With PET-OMAD-S (machine-learned potential), we obtain for NbPt3 (space group Pm-3m) a bulk modulus of 247 GPa.

Calculations on orthorhombic Zn3MgNa2K2P4 (space group Fmm2) (uniaxial [100] strain of +3%, laterally clamped) with r2SCAN meta-GGA yield an E(ε) − E(0) of 5.258 meV/atom and a uniaxial stress (tension positive) of 2.480 GPa.

Calculations on tetragonal In3Ta (space group I4/mmm) with HSE06 hybrid DFT yield a formation energy per atom of 0.17 eV per atom.

Calculations on monoclinic Zn3MgSe2STe (space group Cm) with r2SCAN meta-GGA yield a calculated bandgap energy of 1.76 eV.

With HSE06 hybrid DFT, we obtain for orthorhombic VNa3S2Se2 (space group Cmm2) a calculated E_g^dir of 2.878 eV.

Calculations on cubic SnRb2H6 (space group Fm-3m) with AFQMC yield an E_coh of 2.171 eV per atom.

Calculations on LaScO2Te (space group I4mm) with sX-LDA yield a calculated bandgap energy of 1.38 eV.

Calculations on InGaZnO4 (space group R3m) (-1% biaxial strain in the (10-10) plane) with PET-OMAD-S+D3(BJ) (machine-learned potential) yield a cell volume per atom of 11.4 Å³/atom.